{"compound": "PtNi2 (001) surface", "space_group": "Immm, orthorhombic", "system": "slab thickness = 15.5 Å", "method": "DFT (PBEsol)", "density of states within about 0.2 eV of the Fermi level [states/eV per atom]": 1.601, "spin polarisation near the Fermi level [%]": -65.06, "largest spin moment on one atom [μB]": 0.827}
{"compound": "Co2Ni3 (001) surface", "space_group": "Immm, orthorhombic", "system": "slab thickness = 18.4 Å", "method": "DFT (LDA)", "density of states within about 0.2 eV of the Fermi level [states/eV per atom]": 1.281, "spin polarisation near the Fermi level [%]": -72.71, "largest spin moment on one atom [μB]": 1.823}
{"compound": "RbSmS2", "space_group": "R-3m, rhombohedral", "method": "DFT (PBEsol)", "density of states within about 0.2 eV of the Fermi level [states/eV per atom]": 1.976, "mean Fermi velocity [10⁵ m/s]": 0.577, "spin polarisation near the Fermi level [%]": 100, "largest spin moment on one atom [μB]": 5.156}
{"compound": "CaCdPb", "space_group": "P-62m", "system": "(10-10) surface, 13.3 Å film", "method": "DFT (PBEsol)", "density of states within about 0.2 eV of the Fermi level [states/eV per atom]": 0.393}
{"compound": "Hf2Ti2CN3", "space_group": "R-3m", "system": "(11-20) surface, 6.3 Å film", "method": "DFT (PBE)", "density of states within about 0.2 eV of the Fermi level [states/eV per atom]": 0.487}
{"compound": "hcp metallic lead", "space_group": "P6_3/mmc, hexagonal", "method": "WC", "density of states within about 0.2 eV of the Fermi level [states/eV per atom]": 0.530, "mean Fermi velocity [10⁵ m/s]": 11.90}
{"compound": "AlCu", "system": "(100) film, about 9 Å thick, with Pt for the outermost Al", "method": "DFT (r2SCAN)", "remark": "doubtful", "density of states within about 0.2 eV of the Fermi level [states/eV per atom]": 0.305}
{"compound": "B2 CoFe", "space_group": "Pm-3m", "system": "(110) surface, 6.0 Å film", "method": "DFT (PBEsol)", "density of states within about 0.2 eV of the Fermi level [states/eV per atom]": 0.773, "spin polarisation near the Fermi level [%]": -60.13, "largest spin moment on one atom [μB]": 2.865}
{"compound": "ordered Na0.5Li0.5O2 (110) surface", "space_group": "P2/m, monoclinic", "system": "slab thickness = 5.1 Å", "method": "DFT (PBEsol)", "density of states within about 0.2 eV of the Fermi level [states/eV per atom]": 1.002}
{"compound": "LiRh2As (110) surface", "space_group": "Fm-3m, cubic", "system": "slab thickness = 10.3 Å", "method": "BLYP", "density of states within about 0.2 eV of the Fermi level [states/eV per atom]": 0.494}
{"compound": "TiNb2CN2", "space_group": "Imm2, orthorhombic", "method": "DFT (PBEsol)", "density of states within about 0.2 eV of the Fermi level [states/eV per atom]": 0.345}
{"compound": "molybdenum disilicide (MoSi2)", "system": "slab model of the (100) surface, with a thickness of about 8 Å", "method": "DFT (PBEsol)", "density of states within about 0.2 eV of the Fermi level [states/eV per atom]": 0.575}